DFT results

| compound | space group | system | method | lowest phonon frequency (over a small supercell's wavevectors without the translations, negative if imaginary, at 17.5% tensile strain) [THz] |
|---|---|---|---|---|
| AlAs | F-43m | in tension along [211], other stresses relaxed | r2SCAN | 1.55 |